| Compound | Space group | System | Theory | Remark | Result |
|---|---|---|---|---|---|
| Ca3AsSb | Pmm2 | +2% biaxial strain in the (001) plane | vdW-DF-cx | - | volume 36 Å³/atom |
| monoclinic S5 Ta1 V1 | No. 6 | at 0.5 GPa | PBE | - | net magnetic moment 0.0 μB/atom |
| tetragonal Al2 As3 Ga1 | No. 119 | +1% biaxial strain in the (001) plane | PBE | without LO-TO splitting | highest zone-center phonon frequency 368 cm-1 |
| orthorhombic YAlO3 (yttrium orthoaluminate) | No. 74 | -0.75% uniaxial strain along [001] | PBE | doubtful | hole mass (harmonic mean over directions) 1.033 m_e |
| rhombohedral ZnGeN2 (zinc germanium nitride) | No. 160 | - | PET-OMAD-S+D3(BJ) (machine-learned potential) | - | formation energy -0.2 eV/atom |
| 2H-copper gallium oxide | - | +3% biaxial strain in the (0001) plane, other dimensions held | PBEsol | - | energy relative to the unstrained cell 18.76 meV/atom; mean in-plane stress, positive in tension 8.608 GPa |
| KCuZrS3 | Cmcm | +2% biaxial strain in the (100) plane, other dimensions held | PBE | - | mean distance to the nearest neighbour 2.522 Å; shortest distance from S to its first shell of neighbours 2.308 Å; longest distance from S to its first shell of neighbours 2.668 Å |
| trigonal Hg1 Se2 Zn1 | No. 156 | - | PBEsol | - | formation energy -0.4 eV/atom |
| Cs2PbO3 | Cmc21 | at 4 GPa | PBEsol+D3 | doubtful | hole mass (harmonic mean over directions) 2.290 m_e |
| BaCaYPO6 | F-43m | - | PBE | - | density 5.198 g/cm³; mean distance to the nearest neighbour 2.011 Å; lattice constant a 7.950 Å; mean distance from the P site to its 6 nearest neighbours 1.749 Å |
| Ni2GeSi | Pmn21 | - | revPBE | doubtful: it includes the strain energy of another functional's geometry | formation energy -0.4 eV/atom |
| monoclinic Al2 In1 N6 Sc2 Y1 | No. 5 | -0.8% uniaxial strain along [010] | PBE | - | energy relative to the unstrained cell 0.806 meV/atom; uniaxial stress, positive in tension -2.573 GPa |